Simulation summary

When In7Sn2 (P-31m, no. 162) is calculated with AM05, the formation energy is -0.01 eV/atom.
We ran hybrid DFT (HSE06) on CaHfTiPt2 (I-4m2, no. 119) and found that its formation energy is -0.90 eV/atom.
We ran DFT-PBEsol on LaRuNiP2 (I-4m2, no. 119) and found that its formation energy is -1.02 eV/atom.
We ran GAM on Co2Al3Si (Pn-3m, no. 224) and found that its formation energy is 0.08 eV/atom.
We ran LAK on Au3Ag3Al2 (P-62m, no. 189) (remark: doubtful: it includes the strain energy of another functional's geometry) and found that its formation energy is -0.14 eV/atom.
We ran DFT-PBEsol on Rh3PdGa2 (P-3m1, no. 164) and found that its formation energy is -0.48 eV/atom.
We ran hybrid DFT (HSE06) on SrCaCu2As2 (P-3m1, no. 164) and found that its formation energy is -0.95 eV/atom.
We ran DFT-PBEsol on YScO3 (P6_3/mmc, no. 194) and found that its formation energy is -3.62 eV/atom.
When Cs3La3Te2S4 (P1, no. 1) is calculated with vdW-DF (remark: doubtful: it includes the strain energy of another functional's geometry), the formation energy is -1.98 eV/atom.
We ran hybrid DFT (HSE06) on Li2MgBr2Cl2 (Cmmm, no. 65) and found that its formation energy is -1.82 eV/atom.
When Ta2FeMo2Ni (C2/m, no. 12) is calculated with PET-OMat-S (machine-learned potential), the formation energy is -0.07 eV/atom.
When Zn4STe3 (R3m, no. 160) is calculated with DFT (r2SCAN), the formation energy is -0.62 eV/atom.
We ran SCAN on Hf2GaAs3 (P-4m2) and found that its formation energy is -0.78 eV/atom.
We ran DFT-PBEsol on TiIrAg2 (P4/mmm, no. 123) and found that its formation energy is -0.07 eV/atom.
We ran DFT (LDA) on Ca4AsS2Cl (I4/mmm) and found that its formation energy is -2.10 eV/atom.
We ran DFT-PBEsol on Rb2CdZnF6 (Fm-3m, no. 225) and found that its formation energy is -2.49 eV/atom.
When Au2InScSe3S (P1, no. 1) is calculated with PET-MAD-S 1.6 (machine-learned potential), the formation energy is -0.73 eV/atom.
When Mg2ScAu (F-43m, no. 216) is calculated with r2SCAN+SOC, the formation energy is -0.48 eV/atom.
We ran SevenNet-0+D3(BJ) (machine-learned potential) on SrReF6 (R-3) (remark: doubtful: it relaxed to a cell whose proportions differ from the given one's by over 8%) and found that its formation energy is -2.70 eV/atom.
We ran PET-OMat-S (machine-learned potential) on ScHfN (P-6m2, no. 187) and found that its formation energy is -1.26 eV/atom.
We ran DFT (r2SCAN) on Y4Hf3ZrAs4 (C2/m, no. 12) and found that its formation energy is -1.07 eV/atom.
We ran hybrid DFT (HSE06) on La2Zr2BiPb (Imma, no. 74) and found that its formation energy is -0.64 eV/atom.
When K2TlGaSe6 (Cm, no. 8) is calculated with hybrid DFT (HSE06), the formation energy is -0.52 eV/atom.
We ran DFT (LDA) on CaInFeF6 (P312) (remark: doubtful: it includes the strain energy of another functional's geometry) and found that its formation energy is -2.80 eV/atom.
When ZrVAs (I4/mmm) is calculated with hybrid DFT (HSE06), the formation energy is -1.07 eV/atom.
We ran DFT (r2SCAN) on In2Ga2AlAs2Sb3 (Cm, no. 8) and found that its formation energy is -0.30 eV/atom.
When SrPbZn2O2S2 (P3m1, no. 156) is calculated with rVV10, the formation energy is -1.54 eV/atom.
We ran DFT-PBEsol on BaPtGa2 (R-3m, no. 166) and found that its formation energy is -0.68 eV/atom.
When HfNb3N4 (I4/mmm) is calculated with hybrid DFT (HSE06), the formation energy is -1.22 eV/atom.
We ran DFT (LDA) on PbGeTeO6 (P312, no. 149) (remark: doubtful: it includes the strain energy of another functional's geometry) and found that its formation energy is -1.67 eV/atom.
When Pb2Zn2S3Se (R3m) is calculated with DFT-PBEsol, the formation energy is -0.49 eV/atom.
When Hg2Cd3SSe4 (Imm2, no. 44) is calculated with DFT-PBEsol, the formation energy is -0.43 eV/atom.